Computed values

Q: What does r²SCAN+rVV10 give for the reaction N-H* + Ru(EtCp)(dmpd) → N-Ru(dmpd)* + EtCpH (Ru(EtCp)(dmpd) = (2,4-dimethylpentadienyl)(ethylcyclopentadienyl)ruthenium) at a full inhibitor layer of acetic acid (bound by AcOH + NH2* → C2H3O2* + NH3; 4.3 per nm²), less one molecule per cell, on amorphous Si3N4 with 4.3×10¹⁴ cm⁻² NH2 and 4.3×10¹⁴ cm⁻² NH (1.16 nm² cell) (remark: a spectator ligand has slipped on or left its metal; one patch of a glass that a learned potential made; the slab has a lower form)?
A: The partial charge of the reacting N atom at the transition state from Bader analysis is -2.03 e, the partial charge of the reacting H atom at the transition state from Bader analysis is 0.00 e, the partial charge of the reacting Ru atom at the transition state from Bader analysis is 0.87 e and the partial charge of the reacting C atom at the transition state from Bader analysis is -0.08 e.